1. ordered Cd₀.₅Mg₀.₂₅Zn₀.₂₅Cl₂, 2D sheet: DFT (PBE) valence band maximum below the vacuum level 7.96 eV
2. Al₆Cu₂NiCo (112̄0) (P3m1), 6.1 Å thick: DFT-LDA (remark: doubtful: it includes the strain energy of another functional's geometry) γ_surf 1.80 J/m2
3. CoMnVSc (P4mm): MACE-MPA-0 (machine-learned potential) lowest Γ-point phonon frequency excluding acoustic modes (imaginary reported as negative) 94.29 1/cm
4. fcc Ca (110), 13.5 Å thick: DFT (PBEsol) extent of the slab's atomic coordinates along the surface normal 11.41 Å
5. ordered Al₀.₇₅Ga₀.₂₅P (P4̄3m): PBEsol+D3 atomic volume 20.3 Å³/atom
6. CdSnO₂, 2D sheet: DFT (PBEsol) (remark: doubtful) valence band maximum below the vacuum level 5.21 eV
7. ZnNa₂GeO₄ (110) (C222₁), 10.9 Å thick: SCAN valence band maximum below the vacuum level 5.76 eV
8. CrZr₂HfN₄ (R3m), Mo incorporated on the Cr sublattice, 1 in every 4 substituted: DFT-LDA electronic density of states near the Fermi level (within about 0.4 eV) 0.346 states/eV per atom, spin polarisation in the vicinity of the Fermi level 0.54 %, net μ_spin per cell 7.212 Bohr magnetons, largest single-site spin moment (m_max) 2.152 Bohr magnetons
9. Sn₄Ni₃ (001) (C2/m), 5.1 Å thick: PW91 work function Φ 4.38 eV
10. TaMoS2Se2 (P-6m2), neutral Se-on-S antisite, 24-atom cell, from the pure elements: PET-OMAD-S (machine-learned potential) (remark: doubtful: it includes the strain energy of another functional's geometry) formation enthalpy 0.51 eV
11. NiSbS (P213), (001) surface, 11.7 Å film: r2SCAN meta-GGA γ_surf 0.51 J/m2
12. TiCrC2 (R-3m), (11-20) surface, 5.9 Å film: DFT-LDA (remark: doubtful) theoretical band gap 0.00 eV